Computed values

Y8P3NS3 (space group R-3m); r2SCAN; number of electrons in occupied 4d states per Y atom 1.9; normalized first moment of the occupied Y 4d projected density of states about E$_F$ -3.04 eV; number of electrons in occupied 3p states per P atom 3.9; normalized first moment of the occupied P 3p projected density of states about E$_F$ -3.26 eV; number of electrons in occupied 2p states per N atom 4.2; normalized first moment of the occupied N 2p projected density of states about E$_F$ -3.65 eV
Pt$_2$Mg$_4$LaSr (space group Amm2); r2SCAN; number of electrons in occupied 5d states per La atom 2.6; normalized first moment of the occupied La 5d projected density of states about E$_F$ -1.93 eV; number of electrons in occupied 4f states per La atom 0.2; normalized first moment of the occupied La 4f projected density of states about E$_F$ -1.68 eV; number of electrons in occupied 5d states per Pt atom 9.4; normalized first moment of the occupied Pt 5d projected density of states about E$_F$ -3.30 eV
CuGdSrSe$_3$ (space group Pnma); r2SCAN+rVV10; number of electrons in occupied 5d states per Gd atom 2.0; number of electrons in occupied 4f states per Gd atom 7.1; gadolinium 4f band centre (filled states only, valence band top at zero) -4.93 eV; number of electrons in occupied 3d states per Cu atom 9.8; copper 3d band centre (filled states only, valence band top at zero) -1.88 eV; number of electrons in occupied 4p states per Se atom 4.9
BeCs$_3$Cl$_5$ (space group I4/mcm); r2SCAN+rVV10; number of electrons in occupied 5p states per Cs atom 6.0; cesium 5p band centre (filled states only, valence band top at zero) -6.02 eV; number of electrons in occupied 3p states per Cl atom 5.6; chlorine 3p band centre (filled states only, valence band top at zero) -1.13 eV
RhTa$_2$Te$_6$ (space group C2/m); r2SCAN+rVV10; number of electrons in occupied 5p states per Te atom 4.1; normalized first moment of the occupied Te 5p projected density of states about E$_F$ -3.04 eV
Tl$_3$LiO$_4$ (space group I$\bar{4}$2m); r2SCAN; number of electrons in occupied 6s states per Tl atom 1.1; thallium 6s band centre (filled states only, valence band top at zero) -5.57 eV; number of electrons in occupied 6p states per Tl atom 0.8; thallium 6p band centre (filled states only, valence band top at zero) -3.91 eV; number of electrons in occupied 2p states per O atom 4.9; oxygen 2p band centre (filled states only, valence band top at zero) -3.30 eV
Ga$_4$Pt$_3$La (space group P4/mmm); r2SCAN; number of electrons in occupied 5d states per La atom 2.0; normalized first moment of the occupied La 5d projected density of states about E$_F$ -2.75 eV; number of electrons in occupied 4f states per La atom 0.2; normalized first moment of the occupied La 4f projected density of states about E$_F$ -2.04 eV; number of electrons in occupied 5d states per Pt atom 9.0; normalized first moment of the occupied Pt 5d projected density of states about E$_F$ -3.74 eV
AgZnIn2 (space group R-3m); r2SCAN; number of electrons in occupied 4d states per Ag atom 9.8; normalized first moment of the occupied Ag 4d projected density of states about E$_F$ -5.15 eV; number of electrons in occupied 3d states per Zn atom 10; normalized first moment of the occupied Zn 3d projected density of states about E$_F$ -7.65 eV; number of electrons in occupied 5s states per In atom 1.4; normalized first moment of the occupied In 5s projected density of states about E$_F$ -5.31 eV